Simulation summary

Formula; System; Functional; Remark; BE(O 1s) relative to E_vac of the surface prior to adsorption (single-line experimental calibration) [eV]; ΔBE(O 1s) vs. the substrate peak [eV]; Screening component of the substrate-referenced oxygen 1s binding-energy shift [eV]
HfO2(-111) (monoclinic, hydroxylated, 2.3 terminal OH + 2.3 bridging OH + 2.3 H2O per nm²); O atom (bonded to Ru, and to Hf of the surface) of intact adsorbed RuO4, surface coverage 0.76 nm⁻²; r²SCAN ΔSCF on r²SCAN+rVV10 geometries; "its lab check passed, but had no case like this; a bond of the surface opens; less sure, as electrons probably drifted into a level that the hole pulls down"; 535.20; 0.46; -0.96